crystal	symmetry	method	remark	result	lab value
CaF2-type CoSi2	-	PBEsol	without LO-TO splitting	highest optical phonon frequency at Γ 343 cm⁻¹	-
CMoOTa	#156	PBEsol	-	mass per unit volume 11.82 g/cm3; mean nearest-neighbour distance 2.164 Å; lattice parameter along the a axis 2.881 Å; length of lattice vector c 5.955 Å; average distance from the O site to its 6 nearest neighbors 2.297 Å	-
Hf2Si	I4/mcm	PBEsol	-	ρ(300 K) 22.7 μΩ·cm	-
body-centered cubic Ta	-	PBEsol	-	electronic mean free path ℓ at 300 K 3.691 nm	-
Heusler AlHfNi2	#225	PBEsol	-	C44 56.88 GPa; Voigt-Reuss-Hill Poisson ratio ν_VRH 0.363; aggregate compressional wave velocity VP 4.989 km s⁻¹; aggregate shear-wave velocity VS 2.316 km s⁻¹; θD from elastic constants 325.2 K	Debye temperature = 287 K (Heusler)
pyrite-type FeSe2	-	PBEsol	-	shear modulus (VRH average) 112.9 GPa; Hill-averaged Young's modulus 269.3 GPa; C11 344.4 GPa; C12 46.99 GPa; C44 93.76 GPa; Voigt-Reuss-Hill Poisson ratio ν_VRH 0.193	-
Al3GaSb4	#115	PET-OMAD-S (machine-learned potential)	-	bulk elastic modulus 47 GPa	-
Cl6Cs2Ge	#225	r2SCAN	-	mass per unit volume 3.328 g/cm3; mean nearest-neighbour distance 2.615 Å; lattice parameter along the a axis 10.32 Å; average distance from the Ge site to its 6 nearest neighbors 2.316 Å	density = 3.45 g/cm³ ((NH4)2PtCl6 type, single crystal), a = 10.23 Å (K2PtCl6 type)